Task: estimate the HSE06 result for LuNbO₄ [#88] (at the lattice parameters of LuBiO₄).
Answer: computed minimum direct band gap 5.494 eV

Task: estimate the TPSS result for Sr4Zr4O11 [Amm2].
Answer: computed minimum direct band gap 0.420 eV

Q: What does HISS give for C₉H₅N [#2]?
A: The computed minimum direct band gap is 4.279 eV.

Task: estimate the HSE06 result for AlGaS₂Te [#25] ([100], [001] shear strain component = +3%).
Answer: computed minimum direct band gap 3.305 eV, hole eff. mass (directional harmonic avg.) 2.058 m_0, energy relative to the unstrained structure 1.646 meV atom⁻¹ and shear stress σs 0.679 GPa

Task: estimate the HSE03 result for YGe₂TaO₈ [#119] (under uniaxial strain of +3% in the [001] direction).
Answer: computed minimum direct band gap 4.803 eV

Q: What does HSE06 give for Ba₂CdSeO₆ [#225]?
A: The computed minimum direct band gap is 1.766 eV, the Hill shear modulus is 65.73 GPa, the E_VRH is 168.4 GPa, the single-crystal elastic constant C11 is 210.4 GPa, the single-crystal elastic constant C12 is 86.78 GPa and the single-crystal elastic constant C44 is 68.49 GPa.

Task: estimate the HSE06 result for LiP3O8 [C2/m].
Answer: computed minimum direct band gap 6.740 eV

Task: estimate the evGW@r²SCAN result for K₂TlNbO₄ [#121].
Answer: computed minimum direct band gap 5.906 eV

Task: estimate the HSE06 result for K₂HgSnSe₄ [#121].
Answer: computed minimum direct band gap 2.469 eV and hole eff. mass (directional harmonic avg.) 0.968 m_0

Task: estimate the GW (G0W0 from PBE) result for LiF2H [R-3m].
Answer: computed minimum direct band gap 12.71 eV

Task: estimate the LDA result for C₃₀H₁₀F₆N₂O₄S₂ [#14] (pressure: 4 GPa).
Answer: computed minimum direct band gap 0.561 eV

Task: estimate the HSE06 result for Pb₄ZnS₄Se [#160].
Answer: computed minimum direct band gap 1.903 eV

Q: What does HSE06@PBE give for ordered AlP₀.₆As₀.₄ [#5]?
A: The computed minimum direct band gap is 2.590 eV.

Q: What does B3LYP give for Ge₄RuP₄ [#1]?
A: The computed minimum direct band gap is 2.567 eV.

Q: What does rSCAN give for Ti₂HgBr₄ [#12]?
A: The computed minimum direct band gap is 0.363 eV.

Q: What does HSE06 give for AuBiOSe [#129]?
A: The computed minimum direct band gap is 0.999 eV.

Task: estimate the HSE06 result for Rb₂KAu₃Sb₂ [#166] (at the lattice parameters of Rb₂KAg₃Sb₂).
Answer: computed minimum direct band gap 1.881 eV

Q: What does r²SCANh give for Pb₆STe₅ [#12]?
A: The computed minimum direct band gap is 1.347 eV.

Task: estimate the HSE06 result for Ba₄SrMgN₂Bi₂ [#65].
Answer: computed minimum direct band gap 0.210 eV

Task: estimate the HSE06@PBE result for Zn2Cd2SSeTe2 [Amm2] (-1.6% biaxial strain in the (001) plane).
Answer: computed minimum direct band gap 1.286 eV

Q: What does evGW@r²SCAN give for SrCu₂O₂ [#141]?
A: The computed minimum direct band gap is 3.272 eV.
Measurements on it find a band gap of 3.2 eV (p-type).

Task: estimate the HSE06+D3 result for C₂N₂S₃ [#62] (pressure: 2 GPa).
Answer: computed minimum direct band gap 3.811 eV

Task: estimate the LAK result for BiSbO4 [I41/amd].
Answer: computed minimum direct band gap 3.143 eV

Q: What does HSE06 give for SrSn₂Te₃ [#164]?
A: The computed minimum direct band gap is 1.057 eV, the hole eff. mass (directional harmonic avg.) is 0.188 m_0, the Hill shear modulus is 25.12 GPa, the E_VRH is 62.42 GPa, the single-crystal elastic constant C11 is 71.14 GPa and the single-crystal elastic constant C12 is 18.00 GPa.